* underdense amorphous InGaZnO₄ of density 4.75 g/cm³, O atom (bonded to 2 In and 2 Zn at 2.00 to 2.25 Å), melt-quench model no. 5, without defects: DFT (r2SCAN) (remark: such values missed their lab check; a learned potential made the glass) quadrupole coupling C_Q of ¹⁷O -1.91 MHz, field-gradient asymmetry η 0.53
* amorphous Ga-Zn-O with Ga:Zn = 1:2, O atom (bonded to 3 Ga; 3.18 Å from the defect) at an O vacancy holding one H (charge +1; as H on metal; the missing O was bonded to 2 Ga and 1 Zn; nearest metals Ga at 1.7 Å, Zn at 2.9 Å, Ga at 3.0 Å, Zn at 3.4 Å and Zn at 3.4 Å): LAK on r2SCAN geometries (remark: such values missed their lab check; a learned potential made the glass) quadrupole coupling C_Q of ¹⁷O 4.06 MHz
* amorphous mixed oxide of indium, gallium and zinc in the atomic proportions 4:2:3, O atom (bonded to 4 In; 2.61 Å from the defect) at interstitial H (charge -1; as H on metal; nearest metals Zn at 1.8 Å, In at 1.9 Å, Zn at 3.0 Å, Zn at 3.1 Å and In at 3.2 Å): HSE06 on r2SCAN geometries (remark: such values missed their lab check; a learned potential made the glass; usually not the lowest form at this charge) quadrupole coupling C_Q of ¹⁷O 3.21 MHz
* amorphous mixed oxide of indium, gallium and zinc in the atomic proportions 1:1:4, O atom (bonded to 1 In and 3 Zn; 3.00 Å from the defect) at interstitial H (charge -1; as a hydroxyl; nearest metals Zn at 2.4 Å, Zn at 2.5 Å, Ga at 2.5 Å, Ga at 2.8 Å and In at 3.2 Å): DFT (r2SCAN) (remark: such values missed their lab check; a learned potential made the glass; it may ionize in a larger cell; metals trap two of the electrons, and in HSE06 such forms are almost never as stable as charge +1; includes a lasting rearrangement of the glass) quadrupole coupling C_Q of ¹⁷O -2.71 MHz, field-gradient asymmetry η 0.24